Computed values

Calculations on tetragonal La2GaAlO6 (P4/mmm) with DFT (LDA) (remark: doubtful) yield a directionally averaged hole effective mass (harmonic mean) of 0.890 m0.